Computed values

When a defect pair of Mn incorporated on the Ga sublattice and Sc incorporated on the Ga sublattice in wurtzite gallium mononitride in P63mc (charge 0, spin 2, about Cs symmetry, nucleus: Ga with 4 N at 1.94 to 1.96 Å, 3.12 Å from the atom with the most spin, mean of 2 alike) is calculated with DD-PBE0 on HSE06 geometries, the e²qQ/h for ⁶⁹Ga is 5.63 MHz and the integrated spin magnetization in the atom's Voronoi volume is 0.004 electrons.
We ran DD-PBE0 on HSE06 geometries on Mo incorporated on the Ga sublattice in beta-gallium sesquioxide in C2/m (charge 0, spin 3/2, on the Ga site with 6 O at a mean 2.00 Å, about Cs symmetry, nucleus: Ga with 6 O at 1.93 to 2.08 Å, 3.09 Å from the atom with the most spin, mean of 2 alike) and found that its e²qQ/h for ⁶⁹Ga is -7.36 MHz and its integrated spin magnetization in the atom's Voronoi volume is 0.008 electrons.